Simulation summary

scheelite-type BaWO₄ (I4₁/a, no. 88), ion: H, by: interstitial, directions: 1 | PBEsol (on a learned potential's structures, which DFT didn't relax again where its forces were small, with any size correction from that potential's own relaxations) | migration barrier for interstitial H: 0.23 eV